Calculated properties

At the PBEsol level, the (100) surface plane of Ni<sub>2</sub>MgP in Pnma, No. 62 (thickness t = 6.4 Å) shows a density of states within about 0.2 eV of the Fermi level of 0.379 states/eV per atom. At the PBEsol level, PrCuAl3(100) surface in I4mm, No. 107 (d_slab = 4.2 Å) shows a density of states within about 0.2 eV of the Fermi level of 1.960 states/eV per atom, a spin polarisation near the Fermi level of 62.13 % and a largest spin moment on one atom of 2.061 μB. According to LDA, Ru<sub>2</sub>TiTa in Pmma, No. 51 has a density of states within about 0.2 eV of the Fermi level of 0.679 states/eV per atom. According to PBE+rVV10L, the (001) surface of Li4RhH4 in I4/m (6.1 Å film) has a density of states within about 0.2 eV of the Fermi level of 0.173 states/eV per atom. At the PBE level, AuAg in P-6m2 shows a density of states within about 0.2 eV of the Fermi level of 0.296 states/eV per atom and a mean Fermi velocity of 12.59 10⁵ m/s. According to WC, the (110) surface plane of alpha-W (thickness t = 6.7 Å) has a density of states within about 0.2 eV of the Fermi level of 0.898 states/eV per atom. According to r2SCAN, the (10-10) surface plane of Laves phase Cu<sub>3</sub>Mg<sub>2</sub>Si (thickness t = 12.9 Å) has a density of states within about 0.2 eV of the Fermi level of 0.272 states/eV per atom. At the PBEsol level, the (100) surface plane of MoVGe<sub>4</sub> in P2<sub>1</sub>/m, No. 11 (thickness t = 12.6 Å) shows a density of states within about 0.2 eV of the Fermi level of 0.732 states/eV per atom. At the r2SCAN level, the (010) surface plane of NbZr<sub>2</sub>CN<sub>2</sub> in Imm2, No. 44 (thickness t = 6.8 Å) (remark: doubtful) shows a density of states within about 0.2 eV of the Fermi level of 0.253 states/eV per atom. According to PBE, the (11-20) surface of RhCo in R-3m (5.3 Å film) has a density of states within about 0.2 eV of the Fermi level of 1.244 states/eV per atom, a spin polarisation near the Fermi level of -48.20 % and a largest spin moment on one atom of 2.113 μB. According to PBE+D3(BJ), the (010) surface of Ga in Cmce (11.6 Å film) (remark: doubtful) has a density of states within about 0.2 eV of the Fermi level of 0.563 states/eV per atom. At the PBE level, gamma-TiAl in P4/mmm shows a density of states within about 0.2 eV of the Fermi level of 0.887 states/eV per atom and a mean Fermi velocity of 3.758 10⁵ m/s. At the PBE level, the (010) surface plane of C54-TiSi<sub>2</sub> (thickness t = 8.2 Å) shows a density of states within about 0.2 eV of the Fermi level of 0.542 states/eV per atom. According to r2SCAN, the (010) surface plane of Nb<sub>2</sub>TaN<sub>3</sub> in Amm2, No. 38 (thickness t = 5.9 Å) has a density of states within about 0.2 eV of the Fermi level of 0.568 states/eV per atom. According to LDA, the (001) surface plane of fcc Ag (thickness t = 6.2 Å) has a density of states within about 0.2 eV of the Fermi level of 0.363 states/eV per atom. At the WC level, the (100) surface of HfCoNiSi2 in I-4m2 (7.5 Å film) shows a density of states within about 0.2 eV of the Fermi level of 0.769 states/eV per atom. At the PBE+D3(BJ) level, a 2D sheet of MoNbSe<sub>4</sub> in Pmma, No. 51 (2-layer slab) shows a density of states within about 0.2 eV of the Fermi level of 0.662 states/eV per atom. At the PBE level, a thin film exposing the (100) face of CoGe (~11 Å thick, outermost Co replaced by Pt) shows a density of states within about 0.2 eV of the Fermi level of 0.533 states/eV per atom. According to r2SCAN, a (0001) film of In (about 14 Å thick, with Ag for the outermost In) (remark: doubtful) has a density of states within about 0.2 eV of the Fermi level of 0.328 states/eV per atom. At the r2SCAN level, the (100) surface plane of ZrHf<sub>5</sub>N<sub>6</sub> in C2/m, No. 12 (thickness t = 20.3 Å) shows a density of states within about 0.2 eV of the Fermi level of 0.302 states/eV per atom. At the PBEsol level, FeCrSeTe in P3m1, No. 156 shows a density of states within about 0.2 eV of the Fermi level of 0.515 states/eV per atom, a mean Fermi velocity of 3.137 10⁵ m/s, a spin polarisation near the Fermi level of 72.17 % and a largest spin moment on one atom of 2.829 μB. According to PBE, a thin film exposing the (100) face of AlSb (~14 Å thick, outermost Sb replaced by As) (remark: doubtful) has a density of states within about 0.2 eV of the Fermi level of 0.418 states/eV per atom. According to PBE+D3(BJ), a thin film exposing the (111) face of Ga<sub>3</sub>Lu (approximately 10 Å thick) (remark: doubtful) has a density of states within about 0.2 eV of the Fermi level of 0.441 states/eV per atom. At the WC level, Al<sub>2</sub>CuNi in P4/mmm, No. 123 shows a density of states within about 0.2 eV of the Fermi level of 0.236 states/eV per atom. At the PBE level, Hf2ZrC3 in P-3m1 shows a density of states within about 0.2 eV of the Fermi level of 0.143 states/eV per atom. According to PBE, the (110) surface of Nb4V2C3 in C2/m (12.0 Å film) has a density of states within about 0.2 eV of the Fermi level of 0.667 states/eV per atom. According to PBEsol, the (110) surface plane of Al<sub>3</sub>Au<sub>3</sub>Ni<sub>2</sub> in P4mm, No. 99 (thickness t = 11.5 Å) has a density of states within about 0.2 eV of the Fermi level of 0.438 states/eV per atom. At the PBE level, the (100) surface plane of permingeatite (Cu<sub>3</sub>SbSe<sub>4</sub>) (thickness t = 5.7 Å) shows a density of states within about 0.2 eV of the Fermi level of 0.532 states/eV per atom. According to PBE, the (100) surface plane of PdPtSi in I-4m2, No. 119 (thickness t = 6.1 Å) (remark: doubtful) has a density of states within about 0.2 eV of the Fermi level of 0.235 states/eV per atom. According to PBE+D3(BJ), InGaBi2 in P-4m2 (remark: doubtful) has a density of states within about 0.2 eV of the Fermi level of 0.249 states/eV per atom. At the r2SCAN level, a thin film exposing the (001) face of NiFe<sub>4</sub> (~7 Å thick, outermost Fe replaced by W) shows a density of states within about 0.2 eV of the Fermi level of 1.123 states/eV per atom, a spin polarisation near the Fermi level of -26.36 % and a largest spin moment on one atom of 2.549 μB. At the PBE level, the (100) surface of Fe5Ni2 in C2/m (12.2 Å film) shows a density of states within about 0.2 eV of the Fermi level of 0.973 states/eV per atom, a spin polarisation near the Fermi level of -52.20 % and a largest spin moment on one atom of 2.716 μB.